Computed values

Compound  System  Method  Remark  Result
short-circuited ZrB2/wz-Al0.75Y0.25N/ZrB2 heterostructure (Zr-terminated electrodes, all layers (0001)-oriented)  8 cation layers, cation-ordered alloy with the minority species in zigzag chains, AlB2-structured ZrB2 strained into lattice match with the film, sharp-interface monodomain model  HSE06 band edges on the r²SCAN+rVV10 line-up  this method missed its lab check; the electrode is strained by up to 5.6%; carriers spilled into the film in r2SCAN+rVV10, so barriers and fields reflect a pinned band edge, not the interface  electron SBH at the interface on the tail side of the polarization vector -0.64 eV; n-type Schottky barrier with polarisation pointing towards the interface 1.63 eV; hole barrier Φh at the interface with negative bound polarization charge 4.66 eV; Φp (P pointing toward the interface) 2.39 eV
(0001)-oriented wurtzite Al0.67Sc0.33N between shorted (111)-oriented platinum electrodes  t = 8 cation planes, chain-ordered alloy with zigzag chains of the less abundant cation, fcc Pt lattice-matched to the film by strain, abrupt single-domain model, 1 ML Nb replacing the outermost electrode plane at the top interface, P away from the top interface  spin-polarized r²SCAN+rVV10 on geometries relaxed without spin  the same calculation in HSE06 missed its lab check; an electrode reconstructed  electron SBH at the interface on the tail side of the polarization vector 0.83 eV; n-type Schottky barrier with polarisation pointing towards the interface 2.28 eV; hole barrier Φh at the interface with negative bound polarization charge 2.57 eV; Φp (P pointing toward the interface) 1.12 eV
(001)-oriented polar orthorhombic Hf0.5Zr0.5O2 (space group Pca2_1) between short-circuited (110)-oriented molybdenum electrodes  8 cation planes thick, ordered alloy, bcc Mo strained to the oxide's in-plane lattice, abrupt single-domain model, P relative to fluorite (cubic), top Mo electrode with its interface plane replaced by W, P toward the top interface  RPBE on r²SCAN+rVV10 geometries  the same calculation in HSE06 missed its lab check  electron SBH at the interface on the tail side of the polarization vector 1.38 eV; n-type Schottky barrier with polarisation pointing towards the interface 1.80 eV; hole barrier Φh at the interface with negative bound polarization charge 2.78 eV; Φp (P pointing toward the interface) 2.36 eV
short-circuited TaC(111)/Pca2_1-Hf0.5Zr0.5O2(001)/TaC(111) heterostructure with each electrode terminated by its C plane  8 cation planes thick, ordered alloy, rock-salt TaC strained to fit the film, single domain, polarization counted from cubic fluorite  LDA on r²SCAN+rVV10 geometries  the same calculation in HSE06 missed its lab check; an electrode reconstructed; an interface reacted  n-type Schottky barrier with polarisation pointing towards the interface 2.30 eV; Φp (P pointing toward the interface) 1.75 eV
short-circuited Pt/o-Hf0.5Zr0.5O2/Pt heterostructure (polar Pca2_1 phase, all layers (111)-oriented)  6 cation planes thick, ordered alloy, fcc Pt strained to fit the film, abrupt single-domain model, polarization counted from cubic fluorite, with 1 O added for each outermost cation at its top interface, polarized toward the top interface  LDA on r²SCAN+rVV10 geometries  the same calculation in HSE06 missed its lab check; an electrode reconstructed  electron SBH at the interface on the tail side of the polarization vector 2.24 eV; n-type Schottky barrier with polarisation pointing towards the interface 2.89 eV; hole barrier Φh at the interface with negative bound polarization charge 1.76 eV; Φp (P pointing toward the interface) 1.11 eV
short-circuited Rh/o-Hf0.5Zr0.5O2/Rh heterostructure (polar Pca2_1 phase, all layers (111)-oriented)  6 cation planes thick, ordered alloy, fcc Rh strained to fit the film, abrupt single-domain model, polarization counted from cubic fluorite, with 1/2 O added and 1/2 H added for each outermost cation at its top interface, polarized away from the top interface  r²SCAN+rVV10  the same calculation in HSE06 missed its lab check  electron SBH at the interface on the tail side of the polarization vector 2.28 eV; n-type Schottky barrier with polarisation pointing towards the interface 2.22 eV; hole barrier Φh at the interface with negative bound polarization charge 2.33 eV; Φp (P pointing toward the interface) 2.39 eV
(0001)-oriented wurtzite Al0.67Sc0.33N between shorted (110)-oriented molybdenum electrodes  8 cation planes thick, ordered alloy with zigzag chains of the rarer cation, bcc Mo strained to fit the film, single domain, with 1/3 O added for each outermost cation at its top interface, polarized toward the top interface  PBEsol with a finer k-mesh on r²SCAN+rVV10 geometries  the same calculation in HSE06 missed its lab check; an interface reacted  electron SBH at the interface on the tail side of the polarization vector 0.75 eV; n-type Schottky barrier with polarisation pointing towards the interface 0.99 eV; hole barrier Φh at the interface with negative bound polarization charge 2.07 eV; Φp (P pointing toward the interface) 1.83 eV
Pca2_1 Hf0.5Zr0.5O2(001) ferroelectric capacitor with RuAl(110) top and bottom electrodes in short circuit  8 ML (cation planes), ordered, CsCl-type RuAl strained in-plane to the film, sharp interfaces, single domain, cubic-fluorite reference for P, 1/2 extra H per terminal cation at the top interface, P toward the top interface  RPBE on r²SCAN+rVV10 geometries  the same calculation in HSE06 missed its lab check  electron SBH at the interface on the tail side of the polarization vector 1.45 eV; n-type Schottky barrier with polarisation pointing towards the interface 1.73 eV; hole barrier Φh at the interface with negative bound polarization charge 2.71 eV; Φp (P pointing toward the interface) 2.43 eV
a shorted capacitor of wurtzite Zn0.67Mg0.33O (0001) between Ti-ended TiB2(0001) electrodes  8 cation planes thick, ordered alloy with zigzag chains of the rarer cation, AlB2-type TiB2 strained to fit the film, single domain  r²SCAN+rVV10  the same calculation in HSE06 missed its lab check; the electrode is strained by up to 7.3%; an interface reacted; carriers spilled into the film in r2SCAN+rVV10, so barriers and fields reflect a pinned band edge, not the interface  electron SBH at the interface on the tail side of the polarization vector -1.23 eV; n-type Schottky barrier with polarisation pointing towards the interface 0.51 eV; hole barrier Φh at the interface with negative bound polarization charge 3.34 eV; Φp (P pointing toward the interface) 1.60 eV
shorted capacitor of (0001)-oriented wurtzite-type GaN with (001)-oriented, LaO-terminated LaNiO3 electrodes  8 cation planes, cubic perovskite LaNiO3 electrodes pseudomorphically strained to the film, single domain  LDA on r²SCAN+rVV10 geometries  the same calculation in HSE06 missed its lab check; an electrode reconstructed; an interface reacted; in GaN, electron barriers came out too high and hole barriers too low  electron SBH at the interface on the tail side of the polarization vector 1.28 eV; n-type Schottky barrier with polarisation pointing towards the interface 0.37 eV; hole barrier Φh at the interface with negative bound polarization charge 0.70 eV; Φp (P pointing toward the interface) 1.61 eV
(0001)-oriented wurtzite Al0.86B0.14N between short-circuited niobium-terminated NbN(111) electrodes  film thickness 8 cation layers, ordered zigzag chains of the minor cation, B1-NbN constrained to the film's in-plane lattice, one domain  TASK on r²SCAN+rVV10 geometries  the same calculation in HSE06 missed its lab check; an electrode reconstructed; an interface reacted  electron SBH at the interface on the tail side of the polarization vector 2.66 eV; n-type Schottky barrier with polarisation pointing towards the interface 3.13 eV; hole barrier Φh at the interface with negative bound polarization charge 3.47 eV; Φp (P pointing toward the interface) 3.01 eV
short-circuited capacitor of tetragonal P4mm PbZr0.5Ti0.5O3(001) with Ir-terminated IrAl(001) electrodes  16 cation planes thick, ending in (Zr,Ti)O2 below and PbO above, ordered alloy, CsCl-type IrAl strained to fit the film, abrupt single-domain model, polarized toward the top interface  PBEsol with a finer k-mesh on r²SCAN+rVV10 geometries  the same calculation in HSE06 missed its lab check; the electrode is strained by up to 5.7%; sensitive to the k-mesh  electron SBH at the interface on the tail side of the polarization vector 1.12 eV; n-type Schottky barrier with polarisation pointing towards the interface 0.96 eV; hole barrier Φh at the interface with negative bound polarization charge 1.28 eV; Φp (P pointing toward the interface) 1.43 eV
short-circuited TiN(111)/Pca2_1-Hf0.5Zr0.5O2(001)/TiN(111) heterostructure with each electrode terminated by its Ti plane  N = 8 cation planes, ordered alloy, strained rock-salt TiN fitted to the film, atomically sharp single-domain model, polarization referenced to cubic fluorite, W replacing the electrode metal in the plane touching the top interface, polarization directed toward the top interface  HSE06 band edges on the r²SCAN+rVV10 line-up  this method missed its lab check  electron SBH at the interface on the tail side of the polarization vector 1.39 eV; n-type Schottky barrier with polarisation pointing towards the interface 2.02 eV; hole barrier Φh at the interface with negative bound polarization charge 4.38 eV; Φp (P pointing toward the interface) 3.75 eV
(111)-oriented polar orthorhombic ZrO2 (space group Pca2_1) between short-circuited (0001)-oriented ruthenium electrodes  6 cation planes thick, hcp Ru strained to fit the film, abrupt single-domain model, polarization counted from cubic fluorite, with 1 O added for each outermost cation at its top interface, polarized toward the top interface  LDA on r²SCAN+rVV10 geometries  the same calculation in HSE06 missed its lab check  electron SBH at the interface on the tail side of the polarization vector 1.35 eV; n-type Schottky barrier with polarisation pointing towards the interface 1.78 eV; hole barrier Φh at the interface with negative bound polarization charge 2.43 eV; Φp (P pointing toward the interface) 2.00 eV
short-circuited TiB2(0001)/Pca2_1-Hf0.5Zr0.5O2(001)/TiB2(0001) heterostructure with each electrode terminated by its B plane  film thickness 8 cation planes, chemically ordered alloy, AlB2-structured TiB2 strained in-plane to match the film, atomically sharp interfaces, single-domain state, P measured from cubic fluorite  PBEsol on r²SCAN+rVV10 geometries  the same calculation in HSE06 missed its lab check  n-type Schottky barrier with polarisation pointing towards the interface 2.70 eV; Φp (P pointing toward the interface) 1.40 eV
short-circuited Au/o-ZrO2/Au heterostructure (polar Pca2_1 phase, all layers (111)-oriented)  6 cation layers, mismatch taken up by straining the fcc Au, abrupt interfaces, no domain walls, P = 0 taken at cubic fluorite  PBEsol on r²SCAN+rVV10 geometries  the same calculation in HSE06 missed its lab check; the electrode is strained by up to 6.8%; an electrode reconstructed  electron SBH at the interface on the tail side of the polarization vector 1.90 eV; n-type Schottky barrier with polarisation pointing towards the interface 1.62 eV; hole barrier Φh at the interface with negative bound polarization charge 1.95 eV; Φp (P pointing toward the interface) 2.23 eV